Simulation summary

C in an interstitial position (C<sub>i</sub>) in alpha-quartz silica (charge -1, spin 1/2, about C1 symmetry, nucleus: O with 1 C at 1.33 Å and 1 Si at 1.84 Å, part of the defect, 1.33 Å from the atom with the most spin) was studied in r2SCAN on HSE06 geometries (remark: the sign means little, as η is near 1), where its oxygen-17 quadrupole coupling constant (QCC) equals -9.45 MHz. Within r2SCAN on HSE06 geometries, Ru in an interstitial position (Ru<sub>i</sub>) in baddeleyite-type hafnium oxide (charge +3, spin 1/2, about Ci symmetry, nucleus: O with 1 Ru at 2.01 Å and 3 Hf at 2.13 to 2.22 Å, 2.01 Å from the atom with the most spin, mean of 2 alike) is found to have an oxygen-17 quadrupole coupling constant (QCC) of -4.04 MHz and a local spin population from Voronoi analysis of 0.038 electrons.